Crystal	Space group	Functional	Result
monoclinic ordered Sr0.5Ca2.5P2	C2/m	HSE06	calculated bandgap energy 1.2 eV
tetragonal BaAu2Sn4	P42/mnm	r2SCAN	⟨V_Bader⟩(Ba) 27.4 Å³; ⟨V_Bader⟩(Au) 27.8 Å³; ⟨V_Bader⟩(Sn) 25.7 Å³